Computed values

* ordered Si₀.₅Ge₀.₅O₂ (Cmmm, No. 65), (100) slab, 12.3 Å thick layer: rigid-ion Morse (force field) E_surf 2.0 J/m²
* zinc-blende Si₀.₅Ge₀.₅, (110) slab, film thickness: 15.7 Å, termination: H: optB88-vdW CBM depth below vacuum 3.6 eV
* PtNiSn₂ (Pnnm, No. 58), (010) slab, 7.1 Å thick layer: SevenNet-l3i5 (machine-learned potential) E_surf 0.7 J/m²
* hexagonal close-packed lithium, (0001) slab, 5.0 Å thick layer: PBEsol E_surf 0.5 J/m²
* sulfur (P3₁21, No. 152): SCAN calculated band-gap energy 2.1 eV; vs observed: S (Fddd): band gap = 2.6 eV (300 K)
* CoCu (P6̄m2, No. 187), (112̄0) slab, 6.1 Å thick layer: MEAM (force field) E_surf 1.7 J/m²
* Re₂SbS₂ (P2₁/m, No. 11): MACE-MPA-0 (machine-learned potential) ΔH_f -0.2 eV per atom
* α-titanium trichloride: r2SCAN+D3(BJ) largest local spin magnetic moment μ_spin 0.866 μ_B
* NbSi2C3 (Cmc21): PBE mean nearest-neighbour (NN) distance of niobium for a coordination number of 4 2.175 angstrom
* Hf3VO8 (Cm): LDA net magnetization 0.1 μ_B/atom
* ordered Zr₀.₅Ti₀.₅Si (Pmc2₁, No. 26): LDA D(E) averaged from about 0.2 eV below to about 0.2 eV above E_F 0.312 states/eV per atom
* zinc metagermanate (C2/m, No. 12): LDA ΔH_f -1.8 eV per atom